First-principles data

compound & system & method & remark & indium-115 quadrupolar coupling C_Q [MHz] \\
\hline
a-InGaZnO4 cooled at a rate of 3 × 10¹² K/s & In atom (bonded to 6 O at 2.10 to 2.26 Å), melt-quench model no. 7, without defects & r2SCAN with semicore states & such values missed their lab check, which had only other elements; a learned potential made the glass & 215 \\